Calculated properties

At the r²SCAN level, trigonal ScBe2P2 in P-3m1, No. 164 shows a magnetic moment per atom of 0.00 μB per atom.

At the r²SCAN level, TlYO2 in R-3m shows a magnetic moment per atom of 0.00 μB per atom.